Simulation summary

Q: What does r2SCAN give for the Zr(3d) photoemission peak of FeB-type zirconium monosilicide (reference: zirconium, in space group 194)?
A: The binding energy E_B (E_F = 0) is 178.99 eV, the shift in binding energy is 0.19 eV, the initial-state contribution to the core-level shift is -0.05 eV and the final-state relaxation component of ΔBE is 0.24 eV.

Q: What does r2SCAN+SOC give for mobile holes (h⁺) in erbium aluminum carbide (Er3AlC) (Pm-3m, no. 221) (remark: The undoped crystal's own electrons and holes change the coefficient by 10 μV/K or more up to 10²⁰ per cm³ at 300 K, up to 10²¹ at 600 K and up to 10²¹ at 900 K, and the second set's often at heavier doping and lower temperature too. Those values, of which some even have their sign reversed, hang on the overlap, and on giving electrons and holes the same relaxation time. r2SCAN can close a real gap. In the DFT code and without spin-orbit coupling, HSE06 gives these bands no gap)?
A: The thermoelectric power at 600 K and a carrier density of 1e+18 cm⁻³ is -32 uV/K, the thermoelectric power at 600 K and a carrier density of 1e+19 cm⁻³ is -31 uV/K, the thermoelectric power at 600 K and a carrier density of 1e+20 cm⁻³ is -15 uV/K and the thermoelectric power at 600 K and a carrier density of 1e+21 cm⁻³ is 78 uV/K.

Task: estimate the r2SCAN result for calcium zirconium oxide (Ca2Zr7O16) (R-3, no. 148).
Answer: electronic contribution to the dielectric constant 4.48, ε_0 − ε_∞ 16.6, refraction index 2.12, birefringence magnitude 0.029, below-gap reflectance 0.128 and electronic polarisability 39.8 Å³ per formula unit

Q: What does PBEsol give for MnCu4Sn (F-43m)?
A: The resistivity ρ at 300 K is 18 μΩ·cm.